Simulation summary

| Crystal | Space group | System | Functional | Remark | Result |
|---|---|---|---|---|---|
| La3Sc5O12 | Ia-3d | - | r2SCAN | - | high-frequency dielectric constant 4.10; vibrational part of the static dielectric constant 13.2; optical index n 2.03; birefringence δ 0.000; below-gap reflectance 0.115; electronic polarisability 34.6 Å³ per formula unit |
| ZrSi2-type HfSi₂ | - | - | r2SCAN | - | √⟨u²⟩ per Cartesian component for Hf at 298 K 0.055 Å; √⟨u²⟩ per Cartesian component for Si at 298 K 0.068 Å |
| orthorhombic BaSn₂S₅ | Pccn, No. 56 | temp. 600 K | r2SCAN+rVV10 | - | phononic part of the thermal conductivity 0.93 W m⁻¹ K⁻¹; κ_lat without phonon-isotope scattering 0.94 W m⁻¹ K⁻¹; lattice contribution to the thermal conductivity with 100 nm grains 0.80 W m⁻¹ K⁻¹; lattice thermal diffusivity (D_lat) 0.58 mm²/s; ρc_v 1.60 MJ/(m³ K); specific-heat-weighted anharmonic phonon linewidth in percent of frequency 5.0 |
| cubic Mn₃Fe₂Ge₃O₁₂ | Ia3̄d, No. 230 | - | r2SCAN+U | - | √⟨u²⟩ per Cartesian component for Mn at 0 K 0.050 Å; √⟨u²⟩ per Cartesian component for Fe at 0 K 0.039 Å; √⟨u²⟩ per Cartesian component for Ge at 0 K 0.035 Å; √⟨u²⟩ per Cartesian component for O at 0 K 0.058 Å |
| tetragonal LaPS₄ | I4₁/acd, No. 142 | - | r2SCAN+rVV10 | - | dω/dP of the highest-frequency phonon 3.1 cm-1/GPa; γ_i of the highest-frequency mode 0.21; lowest mode Grüneisen constant from 50 cm-1 upwards 0.0; B 39 GPa |
| monoclinic BaAl₄Se₇ | Pc, No. 7 | - | r2SCAN and r2SCAN+rVV10 | signs depend on the cell's orientation | EO coefficient r31 -1.17 pm/V; EO coefficient r11 1.10 pm/V; EO coefficient r21 -0.84 pm/V; EO coefficient r62 -0.83 pm/V |
| trigonal Ho₂O₂Se | P3̄m1, No. 164 | - | r2SCAN | - | static dielectric constant 13 |
| Ag2ZnSiO4 | Pc | - | r2SCAN | - | average frequency weighted by the Ag partial VDOS 75 cm-1; average frequency weighted by the Zn partial VDOS 183 cm-1; average frequency weighted by the Si partial VDOS 563 cm-1; average frequency weighted by the O partial VDOS 465 cm-1 |